DFT results

compound	space group	case	method	remark	result
Cu3Au-type MnNi3	-	substitutional vanadium impurity at the Ni site, on 1 of 24 sublattice sites	GGA-PBEsol	doubtful	density of states within about 0.4 eV of the Fermi energy 1.069 states/eV per atom; spin polarization ratio near the Fermi energy 12.29 %; total spin moment ms of the cell 34.24 μB; maximum site-projected spin moment 3.075 μB
Pt7Al	Fm-3m	Hg_Al center, on 1 of 4 sublattice sites	optB86b-vdW	-	density of states within about 0.4 eV of the Fermi energy 1.003 states/eV per atom
AlB2-type VB2	-	Co_V center, 25% Co doping	WC	-	density of states within about 0.4 eV of the Fermi energy 0.477 states/eV per atom
ordered WGe0.5Si1.5	P21/m	-	HSE03+SOC	-	density of states within about 0.4 eV of the Fermi energy 0.100 states/eV per atom
InBP2	R3m	S substituting for P (next to 3 B), 25% S	GGA-PBEsol	-	density of states within about 0.4 eV of the Fermi energy 0.237 states/eV per atom
AuCuSn2	P-1	Ga_Sn center (site 3 of 3), on 1 of 12 sublattice sites	vdW-DF-cx	-	density of states within about 0.4 eV of the Fermi energy 0.347 states/eV per atom
MoIr6Rh	P-6m2	neutral N_i center, simulation box of 24 atoms	HSE	-	density of states within about 0.4 eV of the Fermi energy 0.698 states/eV per atom
Ta7Mo	P2/m	-	rev-vdW-DF2	-	density of states within about 0.4 eV of the Fermi energy 1.226 states/eV per atom
ScCo2NiC	P4/mmm	neutral V_C center, simulation box of 30 atoms	r²SCAN	-	density of states within about 0.4 eV of the Fermi energy 0.527 states/eV per atom
BaPdP	P-6m2	neutral P vacancy, 24-atom cell	rev-vdW-DF2	doubtful	density of states within about 0.4 eV of the Fermi energy 0.450 states/eV per atom
Hf2TiS2Se4	P-3m1	neutral Ti_Hf center, simulation box of 36 atoms	r²SCAN	doubtful: the average over energy may be far from the value at the Fermi level itself, and can even change the other way	density of states within about 0.4 eV of the Fermi energy 0.219 states/eV per atom
Ca2Cu7Al3	P2/m	Hg_Al center (next to 2 Al and 6 Cu), on 1 of 6 sublattice sites	GGA-PBEsol	-	density of states within about 0.4 eV of the Fermi energy 0.439 states/eV per atom
Ca2ZnNAs	P4/mmm	Si_As center, on 1 of 6 sublattice sites	WC	-	density of states within about 0.4 eV of the Fermi energy 0.125 states/eV per atom
Zr3AlC2 MAX phase	P63/mmc	-	HISS	-	density of states within about 0.4 eV of the Fermi energy 0.205 states/eV per atom
Rh6NiPt	Cmmm	-	HSEsol	-	density of states within about 0.4 eV of the Fermi energy 0.737 states/eV per atom; spin polarization ratio near the Fermi energy 4.66 %; maximum site-projected spin moment 1.377 μB
MgNi2Cu3	C2/m	Co_Cu center, on 1 of 18 sublattice sites	r²SCAN	-	density of states within about 0.4 eV of the Fermi energy 0.599 states/eV per atom; spin polarization ratio near the Fermi energy -31.95 %; total spin moment ms of the cell 5.452 μB; maximum site-projected spin moment 1.666 μB